First-principles data

formula	case	theory	remark	result
the reaction HCHO* → CH2* + O* on Mo(110) precovered with 4.5 N(CH3)2 per nm²	1.12 nm² cell	optB88-vdW//rev-vdW-DF2	not checked against measurements; the layer rearranges into a higher form than its reference, and a lower one may exist	ΔE_rxn (species adsorbed separately) -1.58 eV
NH3(a) → NH2(a) + H(a) on Ru(0001) precovered with 1.3 hexafluoroacetylacetonato ligands/nm²	1.59 nm² cell, hfac: hexafluoroacetylacetonate	optB88-vdW//rev-vdW-DF2	not checked against measurements	ΔE_rxn (species adsorbed separately) 0.29 eV
NH2/OH/NH-terminated a-Si2N2O (1.7, 3.4 and 3.4 groups/nm², respectively)	etch step (*O)2Si(OH)2 + H2O(g) + H2O(g) → (*O)Si(OH)3 + *OH + H2O(g) (H2O breaking the Si-O back bond, with a second H2O as the proton's relay; once the site has reacted with 1 H2O), at the Si that starts bonded to O at 1.61, O at 1.62, O at 1.64 and O at 1.65 Å, whose 1.65 Å bond breaks, 1.18 nm² cell	RPBE//r2SCAN+rVV10	not checked against measurements; its edge-sharing tetrahedra may be unusually reactive; one patch of a glass that a learned potential made; one site of one small amorphous model; the reference surface relaxed to a lower form; the surface is metastable, as it has a lower form	E(separated products) − E(separated reactants) -0.59 eV; energy of the adsorbed products relative to the separated reactants -0.67 eV
CHC_ads → CH_ads + C_ads on TiSi2(131) (C54 structure, Si/Ti termination, a < b < c)	-	RPBE//rev-vdW-DF2	not checked against measurements; the surface itself rearranges	ΔE_rxn (species adsorbed separately) 0.20 eV
Si(111):CH3 (one CH3 bound to each first-layer Si)	etch step (*Si)3Si(CH3) + HF(g) → (*Si)2SiF(CH3) + *SiH (HF breaking the Si-Si back bond), 1.15 nm² cell	HSE06-D3(BJ)//r2SCAN+rVV10	not checked against measurements	reaction energy at the most favourable site found (product relative to separated reactants) 0.17 eV
elementary step Al(CH3CH(CH2)CH3)F2* → CH3CH(CH2)CH3* + AlF2* on NiAl(100) with Al termination	-	r2SCAN+rVV10//rev-vdW-DF2	this method puts whole depositions too far uphill	ΔE_rxn (species adsorbed separately) 0.18 eV
the reaction Ni(tmeda)Cl2* → NiCl2* + tmeda* on Ni/Si-terminated NiSi(010) (axes b < a < c)	tmeda: tetramethylethylenediamine	RPBE//rev-vdW-DF2	this method puts whole depositions too far uphill; may be bound too weakly, as this method favours another spin; may include a sideways shift of the top layer, which this method favours	ΔE_rxn (species adsorbed separately) 0.08 eV
otherwise bare Ge(001)-(2×1)	reaction SiCl3* → SiCl2* + Cl* (decomposition of an adsorbed fragment; the group's Cl moves to a surface Ge atom that is two bonds from its site, and its Si atom bonds to a surface Ge atom that is two bonds from its site) at the two atoms of one dimer (Ge-SiCl3 and Ge-Cl), 2.56 nm² cell	r2SCAN+rVV10	not checked against measurements; a state with two lone dangling bonds may have a lower, spin-polarized form	net energy change on reaction, ΔE 0.37 eV